First-principles data

When an yttrium dopant on a calcium site in Cr2CaO6 in C2/m (1 out of 4) is calculated with r2SCAN meta-GGA, the a-axis length is 10.39 Å, the unit-cell edge length b is 3.724 Å, the lattice parameter c is 6.763 Å, the average of the 6 shortest interatomic distances from the doping site is 2.270 Å and the change in average atomic volume is -0.807 %.

When Ga substituting for In (site 4 of 6) in In6NP3As2 in Cm (8.33% Ga) is calculated with r2SCAN0, the calculated maximum gap around the Fermi energy is 0.632 eV and the calculated highest occupied to lowest unoccupied eigenvalue gap is 0.632 eV.

When a copper dopant on a platinum site (site 1 of 4) in Pt9Ti2Ge in P4/mmm (1 out of 18) is calculated with MACE-MPA-0 (machine-learned potential), the ΔE_sub is 0.23 eV.

When a slab cut parallel to the (100) plane of Co3Ru2 (~11 Å thick ({211} of the parent cubic lattice), outermost Ru replaced by Ag) is calculated with DFT (PBEsol) (remark: doubtful), the E_vac − E_F is 4.63 eV.

We ran DFT (PBEsol) on Hf2CSe in R3m (remark: without LO-TO splitting) and found that its ω_max(Γ) is 585 cm⁻¹.

When an Al4GaN5(100) slab in I-4 (thickness t = 3.5 Å) is calculated with HSE06 hybrid DFT, the surface formation energy is 3.65 J m⁻².

When the (010) surface of Nb3WMo2 in Cm (6.4 Å film) is calculated with DFT (PBEsol), the surface formation energy is 3.43 J m⁻².

When a PdRhFe(100) slab in P4/nmm (thickness t = 4.0 Å) is calculated with DFT-LDA, the net magnetic moment μ is 1.23 μB per atom.

Experimentally, ScB2 (P6/mmm) has a = 3.148 Å (AlB2 type, X-ray powder diffraction). When AlB2-type ScB2 in P6/mmm is calculated with r2SCAN meta-GGA, the a-axis length is 3.143 Å and the lattice parameter c is 3.526 Å.

We ran BEEF-vdW on Ni2W in P6/mmm and found that its E_form is -0.01 eV per atom.

We ran r2SCAN meta-GGA on an iron dopant on a copper site (site 2 of 4) in Cu3Pt2 in P4/mmm (Fe doping level: 16.7%) and found that its a-axis length is 2.771 Å, its lattice parameter c is 17.11 Å, its average of the 12 shortest interatomic distances from the doping site is 2.689 Å and its change in average atomic volume is 0.673 %.

When a TaMg2N3(010) slab in C2/m (thickness t = 9.2 Å) is calculated with PET-MAD-S 1.6 (machine-learned potential), the surface formation energy is 3.26 J m⁻².

We ran r2SCAN+SOC on a ZnRu2Y3(110) slab in P4/mmm (thickness t = 4.8 Å) (remark: doubtful: it includes the strain energy of another functional's geometry) and found that its surface formation energy is 1.33 J m⁻².

We ran r2SCAN+SOC on an AuMg2Ba(001) slab in Cmcm (thickness t = 12.6 Å) and found that its E_vac − E_F is 3.15 eV.

We ran HISS on a TiInTlF6(010) slab in Cm (thickness t = 6.0 Å) and found that its calculated lowest direct bandgap is 3.955 eV.

We ran PBEsol+D3 on neutral antisite phosphorus on the aluminum sublattice (site 5 of 6) in Al3N2P in Cm (relative to the pure elements, supercell of 36 atoms) (remark: doubtful: it includes the strain energy of another functional's geometry) and found that its defect formation enthalpy ΔH_f is 3.14 eV.

When a nitrogen dopant on an oxygen site in NbFrOBr4 in C2 (1 out of 5) is calculated with r2SCAN meta-GGA, the a-axis length is 13.41 Å, the unit-cell edge length b is 4.134 Å, the lattice parameter c is 8.637 Å, the mean separation between the doped site and its nearest neighbour (NN) is 1.819 Å and the change in average atomic volume is -0.113 %.

When a sheet of ThSe2Cl2 in C2/m (3 layers) is calculated with HSE06+D3(BJ), the calculated E_g is 2.18 eV.

When a hafnium dopant on a tantalum site (site 2 of 2) in Nb3Ta5C8 in P4/mmm (1 out of 10) is calculated with r2SCAN+SOC, the density of states within about 0.4 eV of the Fermi energy is 0.314 states/eV per atom.

When an arsenic dopant on a germanium site (site 2 of 2) in Si2CGe in Cmm2 (As doping level: 12.5%) is calculated with r2SCAN meta-GGA, the a-axis length is 7.022 Å, the unit-cell edge length b is 14.04 Å, the lattice parameter c is 4.868 Å, the average of the 4 shortest interatomic distances from the doping site is 2.352 Å and the change in average atomic volume is -0.294 %.

When Cr2NiS4 (C2/m) is measured, the ordered moment is 2 μB (monoclinic, for Cr, neutron diffraction). When Cr2NiS4 in C2/m is calculated with r2SCAN meta-GGA, the highest spin magnetic moment among all atomic sites is 2.945 μB.

We ran r2SCAN+rVV10 on Li substituting for Ag in Mg2Sc3Ag in P4/mmm (25% Li) and found that its density of states within about 0.4 eV of the Fermi energy is 0.953 states/eV per atom.

We ran HSE06 hybrid DFT on a neutral missing sulfur atom (site 1 of 2) in Na2RbCsS2 in P4mm (periodic cell with 48 atoms) and found that its calculated maximum gap around the Fermi energy is 2.125 eV and its calculated highest occupied to lowest unoccupied eigenvalue gap is 1.502 eV.

We ran DFT-LDA on HgSn2Pb3Te6 in Pm (remark: doubtful: the average over energy may be far from the value at the Fermi level itself, and can even change the other way) and found that its density of states within about 0.4 eV of the Fermi energy is 0.255 states/eV per atom.